Simulation summary

Q: What does rVV10 give for BiAsTa2O8 (P-1)?
A: The hole effective mass (harmonic mean over directions) is 1.428 m_e.

Task: estimate the DFT-r2SCAN result for RbKAu₂C₄ (P4̄m2) (remark: doubtful).
Answer: hole effective mass (harmonic mean over directions) 0.710 m_e

Task: estimate the DFT-PBEsol result for ZnCd₃As₄P₄ (P1).
Answer: hole effective mass (harmonic mean over directions) 0.196 m_e, Hill shear modulus 26.11 GPa, E_VRH 66.82 GPa, highest Γ-point phonon frequency of the simulation cell 368.4 cm⁻¹, mixing enthalpy with respect to I212121 CdAsP and I212121 ZnAsP 5.194 meV per atom and Poisson's ratio ν_H in the Hill approximation 0.280

Q: What does r2SCAN+D3(BJ) give for Al₄SeS₃ (Cm)?
A: The hole effective mass (harmonic mean over directions) is 0.622 m_e.